r²SCAN run on diamond-cubic Ge, magnesium at a substitutional site, q = -2 finished: Mg self-force constant (same in all directions) = 8.5 eV/Å²
PBEsol run on zinc-blende Ge₀.₅Si₀.₅, substitutional magnesium impurity at the silicon site, ordered structure, -2 charge state finished: Mg self-force constant (same in all directions) = 8.1 eV/Å²